Simulation summary

* a free-standing (110) film of 8 cation layers cut from monoclinic (P21/c) Hf0.5Zr0.5O2, Hf and Zr in alternate planes, with 3 HCl taken up on each face per 38 Å² cell: r²SCAN+rVV10 (remark: not checked against measurements; sensitive to the arrangement of H) average bond length of OH bonded to 3 cations on the surface with the higher vacuum level 2.27 angstrom, mean q_Bader of OH bound to 3 cations (face with higher E_vac) -0.68 e, mean d(cation–H₂O) for H₂O bonded to 1 cation on the face with higher E_vac 2.16 angstrom, average net Bader charge of H₂O with 1 cation neighbor at the higher-vacuum-level surface -0.01 e